Calculated properties

MgRhPdGa [F-43m] was studied in HSE06 (remark: without LO-TO splitting), where its highest Γ-point phonon frequency equals 306 cm⁻¹. the Sc-In-Al compound Sc<sub>3</sub>In<sub>2</sub>Al [P4/mmm] was studied in MACE-MPA-0 (machine-learned potential) (remark: without LO-TO splitting), where its highest Γ-point phonon frequency equals 270 cm⁻¹. Within r2SCAN, SnCdCu<sub>2</sub>SeTe<sub>3</sub> [Cm] (-3% strain applied along the [010] axis) (remark: without LO-TO splitting) is found to have a highest Γ-point phonon frequency of 204 cm⁻¹. Li2TlPO4 [I-42m] (-1.5% uniaxial strain along [100]) was studied in LDA+SOC (remark: without LO-TO splitting), where its highest Γ-point phonon frequency equals 986 cm⁻¹. the Fe-Ni compound FeNi<sub>5</sub> [P4/mmm] was studied in MACE-MPA-0 (machine-learned potential) (remark: without LO-TO splitting), where its highest Γ-point phonon frequency equals 265 cm⁻¹. Within HSE06, Li3YSc2S3Te3 [P31m] (+1.6% biaxial strain in the (10-10) plane, other dimensions held) (remark: without LO-TO splitting) is found to have a highest Γ-point phonon frequency of 351 cm⁻¹. the calcium lead bromide Ca<sub>2</sub>PbBr<sub>6</sub> [C2/m] (+1.2% (001) biaxial strain) was studied in r²SCAN+D3(BJ) (remark: without LO-TO splitting), where its highest Γ-point phonon frequency equals 228 cm⁻¹. the potassium sodium cadmium hydride KNa<sub>2</sub>CdH<sub>5</sub> [Immm] was studied in PET-OMat-S (machine-learned potential) (remark: without LO-TO splitting), where its highest Γ-point phonon frequency equals 1263 cm⁻¹. Within MACE-MPA-0 (machine-learned potential), the Ni-Au-Zn compound Ni<sub>2</sub>AuZn<sub>3</sub> [P4/mmm] (remark: doubtful: it relaxed to a cell whose proportions differ from the given one's by over 8%; without LO-TO splitting) is found to have a highest Γ-point phonon frequency of 205 cm⁻¹. Within HSE06, the Ca-Bi compound CaBi<sub>2</sub> [Cmcm] (remark: without LO-TO splitting) is found to have a highest Γ-point phonon frequency of 169 cm⁻¹. the palladium selenide Pd<sub>4</sub>Se [P-42<sub>1</sub>c] (-3% (001) biaxial strain) was studied in HSE06 (remark: without LO-TO splitting), where its highest Γ-point phonon frequency equals 243 cm⁻¹. Within PBEsol, the indium hafnium fluoride InHfF<sub>5</sub> [Imm2] (in the unit cell of InTiF<sub>5</sub>) (remark: without LO-TO splitting) is found to have a highest Γ-point phonon frequency of 687 cm⁻¹. the Ta-Mn-Mo compound Ta<sub>8</sub>MnMo [P-1] (at a pressure of 5 GPa) was studied in PBEsol (remark: without LO-TO splitting), where its highest Γ-point phonon frequency equals 241 cm⁻¹. Within SevenNet-l3i5 (machine-learned potential), the La-Ni-Al compound La<sub>2</sub>Ni<sub>2</sub>Al [Immm] (remark: without LO-TO splitting) is found to have a highest Γ-point phonon frequency of 264 cm⁻¹. AlGa<sub>2</sub>BP<sub>4</sub> [P3m1] was studied in PBEsol (remark: without LO-TO splitting), where its highest Γ-point phonon frequency equals 688 cm⁻¹. the niobium iron cobalt silicide NbFeCoSi [F-43m] was studied in PBEsol (remark: without LO-TO splitting), where its highest Γ-point phonon frequency equals 298 cm⁻¹.